third first-order saddle point for F⁻-induced rupture of the Ge-O bond in a Ge(OH)-OGeOH cluster representing GeO, in aqueous solution, 3 further explicit waters, etchant at 1 mol/L, associative path; at this point: 2 H transfers
functional: B3LYP-D4/C-PCM
Ge-O distance (bond to the leaving group): 2.013 Å
magnitude of the imaginary frequency: 742 cm-1

the second transition state in the aqueous cleavage of the Ge-O bond of Ge(OH)3-OGe(OH)3 (a cluster model of GeO2) by OH⁻, 1 further explicit water, etchant at 1 mol/L, associative path; at this point: Ge-O breaks
functional: B3LYP-D4/C-PCM
Ge-O distance (bond to the leaving group): 2.601 Å
magnitude of the imaginary frequency: 99 cm-1

first transition state in the aqueous cleavage of the Ge-O bond of Ge(GeH3)2(OH)-OGeH3 (a cluster model of germanium's native oxide) by acid hydrolysis with H3O⁺, 3 further explicit waters, etchant at 1 mol/L, associative path; at this point: Ge-O forms
functional: B3LYP-D4/C-PCM
Ge-O distance (bond to the leaving group): 1.910 Å
magnitude of the imaginary frequency: 103 cm-1
Ge-O distance (forming bond): 3.081 Å
angle between the forming bond and the bond to the leaving group: 158 degrees

second transition state for Ge–O bond cleavage by aqueous F⁻ in the SiGe cluster model Ge(SiH3)3-OH, 3 further explicit waters, etchant at 1 mol/L, associative path; at this point: H transfer
functional: B3LYP-D4/C-PCM
Ge-O distance (bond to the leaving group): 2.318 Å
magnitude of the imaginary frequency: 336 cm-1

intermediate 3 for the HF-mediated scission of the Ge–O bond in Ge(OGeH3)2(OH)–OGeH3 (model cluster for GeO2) in water, 3 further explicit waters, etchant at 1 mol/L, associative path; at this point: adduct
functional: B3LYP-D4/C-PCM
Ge-O distance (bond to the leaving group): 1.988 Å
Ge-F distance (new bond): 1.854 Å
angle between the new bond and the bond to the leaving group: 177 degrees